At the r²SCAN+rVV10//rev-vdW-DF2 level, the reaction Al(CH3CH(CH2)CH3)(iPr-amd)* → Al(iPr-amd)* + CH3CH(CH2)CH3* on Al-terminated NiAl(100) (iPr-amd: N,N'-diisopropylacetamidinate) (remark: the same calculation in rev-vdW-DF2 missed its lab check) shows an activation energy (Ea) relative to the adsorbed reactant state of 1.59 eV. At the r²SCAN level, C on O's site next to Sr on Zr's site in monoclinic ZrO2 (P21/c) (in its lowest form at each charge) (remark: its two charges lie on unlike sites or axes; not checked against measurements) shows an ε(0/+2) − Ev of 2.46 eV, a rate of change with pressure of ET − EV for the (+2/0) level of -3 meV/GPa and a linear pressure coefficient of E_CBM − ε(+2/0) of 3 meV/GPa. According to RPBE, complex of one Mo atom on an Si site and one Si vacancy in MoSi₂ (No. 139) (remark: the same calculation in r2SCAN missed its lab check on diffusion in compounds; a lower path may exist; uses lower magnetic states in which it wasn't relaxed) has a migration barrier along c of 2.92 eV. At the r²SCAN on r²SCAN+rVV10 geometries level, a Zn atom (in CH2Zn; bonded to C, and to O of the surface) of the adsorbed product of the step O-ZnMe* + H → O-Zn(CH2)* + H2 (earlier: ZnMe2 binds at O-H and loses Me as CH4) on α-cristobalite SiO₂(101) slab with single (Q3) silanols at a coverage of 4.9 nm⁻² (adsorbed at an areal density of 0.61/nm²) (remark: the product may have lower forms) shows a Bader atomic charge q(Zn) in the electronic ground state of 1.06 e, a Q_Bader of Zn (final state, incl. core-hole charge) of 1.66 e and an increase in the adsorbate's Bader electron population with the core hole (an overestimate of the charge transfer) of 0.21. According to rev-vdW-DF2, the reaction MoO(acac)2(OH)* + H* → MoO(acac)2* + H2O* on Mo(111) (acac: acetylacetonate) (remark: this method puts whole depositions too far uphill; close to its periodic image, so may depend on the cell's size) has a ΔE of reaction with adsorbates at infinite separation of 1.15 eV. According to RPBE//rev-vdW-DF2, loss of I from SiH₂I₂* giving SiH₂I* + I* on Si-terminated MnP-type RhSi(011), axes b < a < c, pre-dosed with 12.6 Si per nm² (surface cell area 1.58 nm²) (remark: not checked against measurements; the search may have missed a lower arrangement of the layer) has a ΔE of reaction with adsorbates at infinite separation of -1.01 eV. According to transition-state theory on r²SCAN+rVV10, the reaction Si-N + HCl → Si-Cl + H-N of one molecule with one Si-N bond in amorphous hydrogenated silicon-rich nitride (SiN:H) with 13 atomic percent hydrogen (simulation cell Si₅₂N₅₆H₁₆) (Si bonded to 3 N and 1 Si is attacked and N bonded to 3 Si leaves, its back bonds at 103° and 113° to the one 1.78 Å bond chosen for a low TS) (remark: not checked against measurements; the glass is a bond-switching model; may be several orders of magnitude too high; the attacked bond doesn't fully break; no tunnelling or back reaction) has a log10 of the reaction rate constant k in s⁻¹ at 25 °C, starting from the molecular precursor state beside the bond of 11.0 and a log₁₀ k_eff (effective rate per bond in s⁻¹, equilibrium with 1 bar gas, 25 °C) of 10.5. According to TASK, an O vacancy with added N near the interface of amorphous HfO2 on amorphous InGaZn4O7 (1.0 Å into the amorphous HfO2 from interface 1) (remark: one site in one model; one charge is only metastable; a nearby site is lower; a lower state of another sort isn't counted; includes a wider rearrangement of the stack; the same calculation in HSE06 missed its lab check) has a trap energy ET − EV for the +4/+3 transition, with respect to the a-InGaZn₄O₇ valence band of -0.11 eV. At the DD-r²SCAN level, a B dopant on a Si site (B_Si) in β-CSi (μ_tot(q = 0) = 1 μB, μ_tot(q = -1) = 0 μB) (remark: such values missed their lab check) shows a vertical PL energy, conduction band electron captured by the defect at q = 0 of 0.76 eV and a vertical photoionisation energy for hole release from charge state 0 of 1.85 eV. At the r²SCAN level, an O atom (bonded to 2 In and 1 Ga; 3.26 Å from the defect) at interstitial H (charge +1; as a hydroxyl; nearest metals Ga at 2.4 Å, Ga at 2.6 Å, Ga at 2.7 Å, In at 2.8 Å and In at 2.9 Å) in a-In-Ga-O (cation ratio In:Ga = 1:5) (remark: such values missed their lab check; a learned potential made the glass) shows a NQCC C_Q for ¹⁷O of 6.00 MHz and an electric-field-gradient (EFG) asymmetry η of 0.37. At the PBEsol on HSE06 geometries level, the F-Ti pair (F_O–Ti_Hf) in HfO₂ (No. 29) (charge -1, spin 1, on the O site with 3 Hf at a mean 2.10 Å, about C1 symmetry, nucleus: F with 1 Ti at 2.20 Å, 2 Hf at 2.20 to 2.23 Å and 1 O at 2.45 Å, part of the defect, 2.2 Å from the atom with the most spin) (remark: the electron may be partly the host's own) shows a Voronoi atomic spin population ρ of 0.035 electrons. According to r²SCAN+rVV10, the polar Pca2₁ phase of Hf₀.₅Zr₀.₅O₂ with 12.5 cat.% Ce (Hf₁₄Zr₁₄Ce₄O₆₄ SQS (one configuration), (111) film strained biaxially by -2%, collective polarization reversal, anions crossing the cation planes, Pbcm-mediated) (remark: not checked against measurements) has a switching barrier Eb of 133.6 meV per formula unit, a ΔE(reversed − initial), same dopant site occupancy of 8.1 meV per formula unit, a switched charge density along c divided by two (Ps) of 69.3 μC/cm² and a spontaneous polarization Ps perpendicular to the film plane of 41.3 μC/cm².